Computed values

Q: What does r2SCAN+SOC give for monoclinic hafnium aluminum silicide Hf2AlSi2 (C2/m, #12)?
A: The mean density of states in a window of roughly ±0.4 eV centred on EF is 0.378 states/eV per atom.

Task: estimate the DFT (PBEsol) result for orthorhombic manganese palladium platinum oxide MnPd2PtO6 (Cmmm, #65).
Answer: mean density of states in a window of roughly ±0.4 eV centred on EF 0.378 states/eV per atom, spin polarization ratio near the Fermi energy -24.56 %, highest Γ-point phonon frequency of the simulation cell 724.9 cm⁻¹ and maximum spin magnetic moment on a single atom 3.415 Bohr magnetons

Q: What does DFT (r2SCAN) give for tetragonal tin carbide Sn2C (I-4m2, #119)?
A: The mean density of states in a window of roughly ±0.4 eV centred on EF is 0.307 states/eV per atom and the highest Γ-point phonon frequency of the simulation cell is 640.4 cm⁻¹.

Task: estimate the r2SCAN+rVV10 result for Fe3AlGe2 (Cmmm).
Answer: mean density of states in a window of roughly ±0.4 eV centred on EF 0.444 states/eV per atom, spin polarization ratio near the Fermi energy -19.75 % and maximum spin magnetic moment on a single atom 2.202 Bohr magnetons